First-principles data

With r2SCAN+rVV10, we obtain for cubic La3AlO (No. 221) a La-projected ⟨ω_ph⟩ of 97 cm⁻¹, an Al-projected ⟨ω_ph⟩ of 173 cm⁻¹ and an O-projected ⟨ω_ph⟩ of 345 cm⁻¹. With HSE06+SOC, we obtain for holes in tetragonal Cu6TaNbS8 (No. 115) a peak τ-scaled power factor σS²/τ at room temperature under the constraint abs(S) ≥ 100 μV K⁻¹ of 16 ×10¹⁰ W/(m K² s).